1. ordered Sc0.5Al0.5N in R-3m, rhombohedral, shear strain of +6.75% between the [1-100] and [11-20] directions: r2SCAN energy relative to the unstrained cell 24.92 meV/atom, shear stress 12.03 GPa
2. A15 trichromium silicide, -3.6% isotropic strain within the (110) plane: PET-OMat-S (machine-learned potential) energy relative to the unstrained cell 49.36 meV/atom, mean in-plane stress, positive in tension -20.30 GPa
3. Pd2Ni in I4/mmm, tetragonal, +2% [001] uniaxial strain: EAM (force field) energy relative to the unstrained cell 1.255 meV/atom, uniaxial stress, positive in tension 1.515 GPa
4. InSbGeTe4 in R3m, rhombohedral, +2% isotropic strain within the (0001) plane: r²SCAN+rVV10 energy relative to the unstrained cell 6.058 meV/atom, mean in-plane stress, positive in tension 1.545 GPa
5. CdHg2Zn2Se5 in I-4m2, +2% biaxial strain in the (001) plane, other dimensions held: Stillinger-Weber (force field) energy relative to the unstrained cell 8.272 meV/atom, mean in-plane stress, positive in tension 2.487 GPa
6. Cu2ZnSiSSe3 in Cm, monoclinic, -0.8% isotropic strain within the (001) plane: PET-OMat-S+D3(BJ) (machine-learned potential) energy relative to the unstrained cell 0.677 meV/atom, mean in-plane stress, positive in tension -0.699 GPa
7. 2H-molybdenum ditelluride in P6_3/mmc, hexagonal, uniaxial ε_[11-20] = +2%, ε_⊥ = 0: r²SCAN+rVV10 energy relative to the unstrained cell 3.676 meV/atom, uniaxial stress, positive in tension 2.361 GPa
8. ordered Rb0.5K0.5SbS2 in C2, monoclinic, +1.6% (001) biaxial strain, out-of-plane dimension fixed: PBEsol energy relative to the unstrained cell 1.548 meV/atom, mean in-plane stress, positive in tension 0.488 GPa
9. Mg2LaZn2 in I4/mmm, tetragonal, -3% isotropic strain within the (110) plane: LDA (remark: doubtful) energy relative to the unstrained cell 12.28 meV/atom
10. SrHfV2O8 in C2/m, monoclinic, -0.75% [001] uniaxial strain: PET-OMat-S (machine-learned potential) energy relative to the unstrained cell 0.217 meV/atom, uniaxial stress, positive in tension -0.573 GPa
11. InGa2Te2Se in Cm, monoclinic, +3% isotropic strain within the (001) plane: r²SCAN+rVV10 energy relative to the unstrained cell 8.569 meV/atom, mean in-plane stress, positive in tension 1.386 GPa
12. TmBi2O4Br in P4/mmm, tetragonal, +0.75% isotropic strain within the (001) plane: MACE-MPA-0 (machine-learned potential) energy relative to the unstrained cell 1.348 meV/atom, mean in-plane stress, positive in tension 1.630 GPa
13. Ag2ScInS4 in I-4, +1.2% shear strain between [001] and [100]: vdW-DF-C09 energy relative to the unstrained cell 0.114 meV/atom, shear stress 0.126 GPa
14. BaSrCa2Sb2O in I4mm, -1.2% biaxial strain in the (001) plane: r2SCAN energy relative to the unstrained cell 2.882 meV/atom, mean in-plane stress, positive in tension -1.338 GPa
15. Co2NiSi3P6 in C2, monoclinic, +2.4% (010) biaxial strain, out-of-plane dimension fixed: SevenNet-0 (machine-learned potential) (remark: doubtful: it relaxed to a cell whose proportions differ from the given one's by over 8%) energy relative to the unstrained cell 16.47 meV/atom, mean in-plane stress, positive in tension 6.506 GPa
16. ordered Sn0.5Ge0.5 in P3m1, trigonal, -0.75% isotropic strain within the (11-20) plane: r2SCAN energy relative to the unstrained cell 1.276 meV/atom, mean in-plane stress, positive in tension -0.931 GPa